{"formula": "tetragonal Sr2PbTiO6", "sg": "I4/m", "xc": "DFT-PBE", "formation energy from the elements [eV/atom]": -2.38}
{"formula": "hexagonal NdRu3Si2", "sg": "P6/mmm", "xc": "MACE-MPA-0 (machine-learned potential)", "formation energy from the elements [eV/atom]": -0.65}
{"formula": "Nb3CP2", "sg": "P-3m1", "xc": "DFT-PBE", "remark": "doubtful: it includes the strain energy of another functional's geometry", "formation energy from the elements [eV/atom]": -0.64}
{"formula": "WMo3S8", "sg": "Pmm2", "xc": "PET-OMat-S (machine-learned potential)", "remark": "doubtful: it includes the strain energy of another functional's geometry", "formation energy from the elements [eV/atom]": -0.86}
{"formula": "trigonal AuInTe2", "sg": "P3m1", "xc": "DFT (LDA)", "formation energy from the elements [eV/atom]": -0.13}
{"formula": "HfZrNi6B", "sg": "P4mm", "xc": "vdW-DF-cx", "remark": "doubtful: it includes the strain energy of another functional's geometry", "formation energy from the elements [eV/atom]": -0.48}
{"formula": "rhombohedral ordered Mg0.25Zn0.75O", "sg": "R-3m", "xc": "SevenNet-l3i5 (machine-learned potential)", "formation energy from the elements [eV/atom]": -1.65}
{"formula": "MgVPBr", "sg": "Pmm2", "xc": "MACE-MPA-0 (machine-learned potential)", "formation energy from the elements [eV/atom]": -0.36}
{"formula": "hexagonal cadmium monoantimonide", "sg": "P6_3mc", "lab value": "CdSb (Pbca): formation enthalpy = -15.1 kJ/mol (298 K)", "xc": "DFT-PBE", "formation energy from the elements [eV/atom]": 0.16}
{"formula": "cubic YTiO3", "sg": "Pm-3m", "xc": "DFT-PBE", "formation energy from the elements [eV/atom]": -2.94}
{"formula": "hexagonal CaFe2Ga6Al3", "sg": "P6/mmm", "xc": "DFT-PBE", "formation energy from the elements [eV/atom]": -0.27}
{"formula": "Nb3AsP2", "sg": "Cm", "case": "Cm order with 42% unlike pairs", "xc": "DFT-PBE", "formation energy from the elements [eV/atom]": -0.91}
{"formula": "TlMnTiO4", "sg": "Pnma", "xc": "PBE+U", "formation energy from the elements [eV/atom]": -2.39}
{"formula": "ZnGeO2", "sg": "Cmc21", "xc": "rev-vdW-DF2", "formation energy from the elements [eV/atom]": -1.32}
{"formula": "orthorhombic AlB3N2Sb2", "sg": "Pmm2", "xc": "DFT-PBEsol", "remark": "doubtful: it includes the strain energy of another functional's geometry", "formation energy from the elements [eV/atom]": 0.24}
{"formula": "tetragonal cerium nickel borocarbide", "sg": "I4/mmm", "xc": "PET-OMat-S (machine-learned potential)", "formation energy from the elements [eV/atom]": -0.50}
{"formula": "SnZnO2", "sg": "P4mm", "xc": "r²SCAN+D3(BJ)", "formation energy from the elements [eV/atom]": -1.28}
{"formula": "orthorhombic Na4Au2CSe", "sg": "Amm2", "xc": "PET-OMAD-S (machine-learned potential)", "formation energy from the elements [eV/atom]": -0.10}
{"formula": "orthorhombic TaVN2", "sg": "Pmm2", "xc": "DFT-PBEsol", "remark": "doubtful: it includes the strain energy of another functional's geometry", "formation energy from the elements [eV/atom]": -1.32}
{"formula": "rhombohedral InGaAl2O6", "sg": "R3", "xc": "DFT-PBE", "formation energy from the elements [eV/atom]": -2.30}
{"formula": "cubic RuCo", "sg": "Pm-3m", "xc": "DFT-r2SCAN", "remark": "doubtful", "formation energy from the elements [eV/atom]": 0.19}
{"formula": "monoclinic IrRu3Si4", "sg": "Pm", "xc": "DFT-PBE", "formation energy from the elements [eV/atom]": -0.61}
{"formula": "rhombohedral Zr2Ti2CN3", "sg": "R-3m", "xc": "DFT (LDA)", "remark": "doubtful: it includes the strain energy of another functional's geometry", "formation energy from the elements [eV/atom]": -1.84}
{"formula": "rhombohedral ScIn3O6", "sg": "R3", "xc": "SevenNet-0 (machine-learned potential)", "formation energy from the elements [eV/atom]": -2.07}